{"compound": "SmGaSb₂", "space_group": "#20", "method": "r2SCAN+rVV10", "colour CIELAB (L*)": 76, "colour CIELAB (a*)": 0.00, "colour CIELAB (b*)": -1, "colour CIELAB (C*)": 1}
{"compound": "La3IrPt", "space_group": "C2/m", "method": "r2SCAN meta-GGA", "colour CIELAB (L*)": 68, "colour CIELAB (a*)": 7, "colour CIELAB (b*)": -1, "colour CIELAB (C*)": 7}
{"compound": "Ca₄MgIn", "space_group": "#12", "method": "r2SCAN meta-GGA", "colour CIELAB (L*)": 83, "colour CIELAB (a*)": 2, "colour CIELAB (b*)": 13, "colour CIELAB (C*)": 13}
{"compound": "Ta2Mn3Si", "space_group": "P63/mmc", "method": "r2SCAN meta-GGA", "colour CIELAB (L*)": 80, "colour CIELAB (a*)": 1, "colour CIELAB (b*)": 3, "colour CIELAB (C*)": 3}
{"compound": "La₃YIr₈", "space_group": "#160", "method": "r2SCAN meta-GGA", "colour CIELAB (L*)": 84, "colour CIELAB (a*)": 3, "colour CIELAB (b*)": 6, "colour CIELAB (C*)": 7}
{"compound": "La₂Ni₆ZnGe", "space_group": "#12", "method": "r2SCAN meta-GGA", "colour CIELAB (L*)": 82, "colour CIELAB (a*)": 0.00, "colour CIELAB (b*)": 6, "colour CIELAB (C*)": 6}
{"compound": "HfP₂", "space_group": "#129", "method": "r2SCAN meta-GGA", "colour CIELAB (L*)": 80, "colour CIELAB (a*)": -6, "colour CIELAB (b*)": 3, "colour CIELAB (C*)": 6}
{"compound": "CaMg₃Zn₈", "space_group": "#160", "method": "r2SCAN meta-GGA", "colour CIELAB (L*)": 90, "colour CIELAB (a*)": 0.00, "colour CIELAB (b*)": -3, "colour CIELAB (C*)": 3}
{"compound": "Ba₂ZnSn₃", "space_group": "#25", "method": "r2SCAN meta-GGA", "colour CIELAB (L*)": 74, "colour CIELAB (a*)": -2, "colour CIELAB (b*)": 5, "colour CIELAB (C*)": 6}
{"compound": "LaAu₃", "space_group": "#225", "method": "r2SCAN meta-GGA", "colour CIELAB (L*)": 87, "colour CIELAB (a*)": -3, "colour CIELAB (b*)": 18, "colour CIELAB (C*)": 18}
{"compound": "ZrRh₂In₂", "space_group": "#164", "method": "r2SCAN meta-GGA", "colour CIELAB (L*)": 74, "colour CIELAB (a*)": 2, "colour CIELAB (b*)": -2, "colour CIELAB (C*)": 3}
{"compound": "In₅Bi₂", "space_group": "#12", "method": "r2SCAN+rVV10", "colour CIELAB (L*)": 90, "colour CIELAB (a*)": -1, "colour CIELAB (b*)": -1, "colour CIELAB (C*)": 1}